First-principles data

LDA predicts that GaAl2PAs2 in Imm2 has a volume of 22 Å³ per atom. GGA-PBEsol predicts that Lu2CoIn3 in P63/mmc (+2.4% uniaxial strain along [0001]) has a volume of 21 Å³ per atom.